Formula & Symmetry & Case & Functional & Remark & Result \\
\hline
orthorhombic PbGe$_2$SSe$_2$ & Imm2 & at 4 GPa & LAK & - & median energy of the optical transitions 3.019 eV \\
scheelite lutetium orthovanadate & - & +2% uniaxial strain along [110] & GGA-PBEsol & - & median energy of the optical transitions 6.532 eV; energy relative to the unstrained cell 2.055 meV/atom; uniaxial stress, positive in tension 3.054 GPa \\
cubic CaZrPb$_2$O$_6$ & F$\bar{4}$3m & on the lattice of CaTiPb2O6 & HSE06+BSE & - & median energy of the optical transitions 6.759 eV \\
LuScCu2O2Se2 & P4mm & - & TASK & - & median energy of the optical transitions 6.529 eV \\
monoclinic ordered Y$_3$Sc$_{0.5}$Al$_{0.5}$N$_4$ & P2/m & - & GGA-PBEsol & - & median energy of the optical transitions 3.162 eV \\
MgGa2Te4 & Aem2 & - & HSE & - & median energy of the optical transitions 4.938 eV \\
PbN3Cl & P21/m & - & G0W0+BSE & - & median energy of the optical transitions 6.122 eV \\
tetragonal calcium tungstate & - & +6.75% shear strain between [110] and [001] & Hartree-Fock & - & median energy of the optical transitions 18.94 eV \\
tetragonal Li$_2$SrGeSe$_4$ & I$\bar{4}$2m & at 1.5 GPa & GAM & - & median energy of the optical transitions 5.508 eV \\
trigonal Ca$_3$In$_3$Sn$_2$VO$_{14}$ & P321 & - & GGA-PBEsol & doubtful: two programs disagree under PBEsol & median energy of the optical transitions 5.896 eV \\
trigonal InSbSSe$_2$ & P3m1 & +1% uniaxial strain along [11-20] & HSE06+BSE & - & median energy of the optical transitions 3.317 eV \\
trigonal HfSn$_4$S$_4$Se$_6$ & P3m1 & +2% biaxial strain in the (0001) plane & r2SCAN+D3(BJ) & - & median energy of the optical transitions 4.809 eV; energy relative to the unstrained cell 8.528 meV/atom; mean in-plane stress, positive in tension 2.717 GPa \\
triclinic ZnIn$_2$S$_2$TeSe & P1 & - & LAK & - & median energy of the optical transitions 5.624 eV \\
Cd5S4Se & I4/m & +2% uniaxial strain along [001], other dimensions held & mBJ & - & median energy of the optical transitions 5.463 eV \\
hexagonal LuSeH & P$\bar{6}$m2 & - & SCAN & - & median energy of the optical transitions 5.641 eV \\
monoclinic PdTeO$_3$ & P2$_1$/m & -1% biaxial strain in the (001) plane & rev-vdW-DF2 & - & median energy of the optical transitions 4.198 eV; energy relative to the unstrained cell 0.653 meV/atom; mean in-plane stress, positive in tension -0.524 GPa \\